Calculated properties

With optB88-vdW//r2SCAN+rVV10, we obtain for the reaction Ru(tmm)(CO)3 → Ru(tmm)(CO)2* + CO (Ru(tmm)(CO)3 = tricarbonyl(trimethylenemethane)ruthenium) at a full inhibitor layer of benzotriazole (bound by benzotriazole + NH2* → C6H4N3* + NH3; 3.4 per nm²) on NH2/NH-terminated amorphous Si3N4 (4.3 NH2/nm², 4.3 NH/nm²) (slab cell with a surface area of 1.16 nm²) (remark: not checked against measurements; from a constrained structure, not a true saddle; its edge-sharing tetrahedra may be unusually reactive; one patch of a glass that a learned potential made; the slab has a lower form) a transition-state energy (relative to the separated reactants) of 2.81 eV, an activation barrier (from the adsorbed state) of 3.59 eV and a shift of the transition-state energy by the inhibitor (inhibited less uninhibited surface, each at its best site) of 2.10 eV.